First-principles data

Task: estimate the r2SCAN result for the polar Pca2₁ phase of Hf0.5Zr0.5O2 with 3.12 cat.% Be and compensating vacancies on 1.56% of O sites ((111) film at -2% biaxial strain, one quasi-random Zr16Hf15BeO63 cell, uniform polarization reversal through the tetragonal structure) (remark: not checked against measurements; the tetragonal structure is distorted).
Answer: ΔEsw (switching barrier) 33.0 meV per formula unit, energy difference between the reversed and initial states at fixed dopant positions 17.2 meV per formula unit and spontaneous polarisation along c, taken as half the switched charge 43.4 μC/cm2

Task: estimate the PBEsol result for w-ZnO:Ca with Ca at 25% of cation sites ((0001) film at +2% biaxial strain, one quasi-random Zn36Ca12O48 cell, lowest unconstrained path found for polarization reversal in 48 formula units) (remark: not checked against measurements).
Answer: ΔEsw (switching barrier) 32.9 meV per formula unit

Task: estimate the r2SCAN+rVV10 result for wurtzite-type ZnO containing Al at 4.17% of cation sites and charge-balancing cation vacancies at 2.08% of cation sites (stress-free, one quasi-random Zn45Al2O48 cell, lowest unconstrained path found for polarization reversal in 48 formula units) (remark: not checked against measurements).
Answer: ΔEsw (switching barrier) 52.6 meV per formula unit

Q: What does PBEsol give for the polar Pca2₁ phase of Hf0.5Zr0.5O2 with 6.25 cat.% Ba and compensating vacancies on 3.12% of O sites ((111) film at -2% biaxial strain, one quasi-random Hf15Zr15Ba2O62 cell, uniform polarization reversal with oxygen crossing the cation planes, through Pbcm) (remark: not checked against measurements)?
A: The ΔEsw (switching barrier) is 109.6 meV per formula unit, the energy difference between the reversed and initial states at fixed dopant positions is -3.7 meV per formula unit and the spontaneous polarisation along c, taken as half the switched charge is 58.9 μC/cm2.

Q: What does PBEsol give for polar orthorhombic (Pca21) Hf0.5Zr0.5O2 with N on 3.12% of the anion sites and compensating vacancies on 1.56% of the O sites ((111) film at 0% biaxial strain, one quasi-random Hf16Zr16O61N2 cell, uniform polarization reversal with oxygen crossing the cation planes, through Pbcm) (remark: not checked against measurements)?
A: The ΔEsw (switching barrier) is 166.3 meV per formula unit, the energy difference between the reversed and initial states at fixed dopant positions is 16.6 meV per formula unit and the spontaneous polarisation along c, taken as half the switched charge is 66.9 μC/cm2.

Q: What does PBEsol give for wurtzite ZnO co-doped with Na (8.33% of cation sites) and Y (8.33% of cation sites) (stress-free, one quasi-random Zn40Na4Y4O48 cell, uniform polarization reversal through the layered hexagonal structure) (remark: not checked against measurements)?
A: The ΔEsw (switching barrier) is 73.8 meV per formula unit, the energy difference between the reversed and initial states at fixed dopant positions is 3.1 meV per formula unit and the spontaneous polarisation along c, taken as half the switched charge is 73.7 μC/cm2.

Task: estimate the HSE06 on r2SCAN+rVV10 geometries result for the polar Pca2₁ phase of Hf0.5Zr0.5O2 with 6.25 cat.% Er and compensating vacancies on 1.56% of O sites ((111) film at +2% biaxial strain, one quasi-random Hf15Zr15Er2O63 cell, uniform polarization reversal with the polar and spacer layers swapping roles) (remark: not checked against measurements).
Answer: ΔEsw (switching barrier) 28.3 meV per formula unit

Task: estimate the r2SCAN+rVV10 result for wurtzite GaN co-doped with Sr (8.33% of cation sites) and Ge (8.33% of cation sites) (stress-free, one quasi-random Ga40Sr4Ge4N48 cell, lowest unconstrained path found for polarization reversal in 48 formula units) (remark: not checked against measurements).
Answer: ΔEsw (switching barrier) 89.2 meV per formula unit